## cubic yttria, Na interstitial defect (Na$_{\mathrm{i}}$), in the growth that favours it most, with chemical potentials relative to the elements of 0 eV for Na
r2SCAN with HSE06 band edges results
remark: a lower state may be missing; not checked against measurements
formation energy with Fermi level at valence band top (charge +1): -2.27 eV
formation energy with Fermi level in mid gap: 0.55 eV

## rhombohedral YOF [R-3m], C on F's site, in the growth that favours it most, with chemical potentials relative to the elements of 0 eV for C and -5.77 eV for F
r2SCAN with HSE06 band edges results
remark: not checked against measurements
formation energy with Fermi level at valence band top (charge -3): 18.34 eV
formation energy with Fermi level in mid gap: 4.66 eV

## Zn2SnO4 [P4122], Sb on Sn's site, in the growth that favours it most, with chemical potentials relative to the elements of -0.35 eV for Sb and -1.36 eV for Sn
r2SCAN with HSE06 band edges + a hydrogenic model with r2SCAN's band mass results
remark: not checked against measurements
formation energy with Fermi level at valence band top (charge 0): 0.47 eV

## zinc-blende GaAs [F-43m], interstitial W, in the growth that favours it most, with chemical potentials relative to the elements of 0 eV for W
r2SCAN with HSE06 band edges results
remark: a lower state may be missing; an unsure finite-size correction; not checked against measurements
formation energy with Fermi level at valence band top (charge +4): 4.74 eV
formation energy with Fermi level at valence band top (charge +3): 3.96 eV

## rhombohedral germanium telluride, Bi replacing Ge (Bi$_{\mathrm{Ge}}$), in the growth that favours it most, with chemical potentials relative to the elements of -0.68 eV for Bi and 0 eV for Ge
r2SCAN+rVV10 with HSE06 band edges results
remark: not checked against measurements
formation energy with Fermi level at valence band top (charge +1): 0.49 eV
formation energy with Fermi level in mid gap: 0.85 eV

## diamond-cubic germanium, substitutional O atom (O$_{\mathrm{Ge}}$), with the pure elements as reservoirs
HSE06 results
remark: an unsure finite-size correction; not converged with the cell's size; not checked against measurements
formation energy with Fermi level at valence band top (charge -2): 1.61 eV

## cubic Sc2O3 [Ia-3], interstitial Zn, in the growth that favours it most, with chemical potentials relative to the elements of 0 eV for Zn
r2SCAN with HSE06 band edges results
remark: a lower state may be missing; not checked against measurements
formation energy with Fermi level at valence band top (charge +2): -3.37 eV
formation energy with Fermi level at valence band top (charge +1): 1.27 eV
formation energy with Fermi level at valence band top (charge 0): 5.40 eV
formation energy with Fermi level at valence band top (charge -1): 10.65 eV
formation energy with Fermi level at valence band top (charge -2): 15.77 eV
formation energy with Fermi level in mid gap: 2.33 eV

## In$_3$AlAs$_4$ (indium aluminum arsenide) [P-43m, no. 215], Ge replacing Al (Ge$_{\mathrm{Al}}$), an ordered alloy, in the growth that favours it most, with chemical potentials relative to the elements of 0 eV for Ge and -1.1 eV for Al
r2SCAN+rVV10 with HSE06 band edges + a hydrogenic model with r2SCAN's band mass results
remark: not checked against measurements
formation energy with Fermi level at valence band top (charge 0): 0.66 eV

## tetragonal magnesium fluoride, Ta replacing Mg (Ta$_{\mathrm{Mg}}$), in the growth that favours it most, with chemical potentials relative to the elements of 0 eV for Ta and -3.07 eV for Mg
r2SCAN with HSE06 band edges results
remark: an unsure finite-size correction; not checked against measurements
formation energy with Fermi level at valence band top (charge +3): -11.49 eV
formation energy with Fermi level at valence band top (charge +2): -8.54 eV
formation energy with Fermi level in mid gap: 0.92 eV

## YAl$_3$N$_4$ (yttrium aluminum nitride) [Cm, no. 8], Zr replacing Al (Zr$_{\mathrm{Al}}$), an ordered alloy, on the 2a site with 4 N neighbours at a mean 1.95 Å, in the growth that favours it most, with chemical potentials relative to the elements of -3.08 eV for Zr and -2.23 eV for Al
r2SCAN with HSE06 band edges results
remark: the host itself is unstable; the chemical potentials are unsure; not checked against measurements
formation energy with Fermi level at valence band top (charge +1): -2.01 eV
formation energy with Fermi level at valence band top (charge -1): 5.42 eV
formation energy with Fermi level in mid gap: -0.16 eV

## monoclinic zirconium dioxide [P2$_1$/c, no. 14], Ta interstitial defect (Ta$_{\mathrm{i}}$), with the pure elements as reservoirs
HSE06 results
remark: a lower state may be missing; an unsure finite-size correction; a hybrid suits this metal reservoir poorly; not checked against measurements
formation energy with Fermi level at valence band top (charge +5): -11.88 eV

## GaAl$_7$N$_8$ (gallium aluminum nitride) [Cm, no. 8], Ta interstitial defect (Ta$_{\mathrm{i}}$), an ordered alloy, in the growth that favours it most, with chemical potentials relative to the elements of -1.4 eV for Ta
r2SCAN with HSE06 band edges results
remark: a lower state may be missing; not checked against measurements
formation energy with Fermi level at valence band top (charge +2): 5.78 eV
formation energy with Fermi level at valence band top (charge +1): 8.71 eV
formation energy with Fermi level at valence band top (charge -2): 21.85 eV
formation energy with Fermi level at valence band top (charge -3): 27.45 eV

## α-gallium(III) oxide [R-3c, no. 167], B interstitial defect (B$_{\mathrm{i}}$), in the growth that favours it most, with chemical potentials relative to the elements of -1.53 eV for B
r2SCAN with HSE06 band edges + a hydrogenic model with r2SCAN's band mass results
remark: a lower state may be missing; not checked against measurements
formation energy with Fermi level at valence band top (charge 0): 5.67 eV

## ZnInGaO4 [R3m], Gd on Ga's site, in the growth that favours it most, with chemical potentials relative to the elements of -7.92 eV for Gd and -3.76 eV for Ga
r2SCAN with HSE06 band edges results
remark: the guest's 4f shell is frozen; not checked against measurements
formation energy with Fermi level at valence band top (charge 0): 1.50 eV
formation energy with Fermi level in mid gap: 1.50 eV

## rutile germania, B interstitial defect (B$_{\mathrm{i}}$), in the growth that favours it most, with chemical potentials relative to the elements of -2.26 eV for B
r2SCAN with HSE06 band edges results
remark: a lower state may be missing; an unsure finite-size correction; not checked against measurements
formation energy with Fermi level at valence band top (charge +3): -4.76 eV
formation energy with Fermi level in mid gap: 0.87 eV

## GeSi3 [P-4m2], Ag on Ge's site, an ordered alloy, in the growth that favours it most, with chemical potentials relative to the elements of 0 eV for Ag and 0 eV for Ge
r2SCAN with HSE06 band edges results
remark: not checked against measurements
formation energy with Fermi level at valence band top (charge 0): 2.70 eV
formation energy with Fermi level at valence band top (charge -1): 3.33 eV
formation energy with Fermi level in mid gap: 2.70 eV